DFT results

* ordered Mg0.5Zn0.5S0.5Se0.5 [Pmm2], biaxial ε∥ = +2.4%, (010) plane: GLLB-SC calculated min. direct gap 3.416 eV
* CoAgAl3 intermetallic [P3m1]: DFT (r2SCAN) formation enthalpy -0.2 eV per atom
* sodium rhodium oxide NaRhO2 [R-3m]: DFT-PBE calculated bandgap 0.0 eV
* lithium palladium oxide Li2PdO2 [Immm], under uniaxial strain of -0.75% in the [010] direction: LAK calculated bandgap 1.7 eV
* D022 VAl3 [I4/mmm], +4.5% uniaxial strain along [110]: DFT (LDA) cell volume per atom 14 A^3/atom
* cesium auride [Pm-3m], biaxial ε∥ = -0.5%, (001) plane: DFT-PBEsol K0 16 GPa
* GaSrSiH [P3m1], biaxial ε∥ = +2.4%, (0001) plane: DFT-PBEsol (remark: doubtful) mean nearest-neighbour distance 2.121 Å, shortest bond length from H to its first coordination sphere 1.750 Å, longest H bond length in the first coordination shell 1.750 Å
* CaF2-type Ga2Au, fixed PtGa2 cell: DFT-PBEsol e-ph coupling constant 0.465, electronic mean free path ℓ at room temperature 13.48 nm; vs observed: unstrained Ga2Au (fluorite, Fm-3m): electron–phonon coupling constant = 0.442 (single crystal, by McMillan's formula, from measured Tc, assuming mu* = 0.1)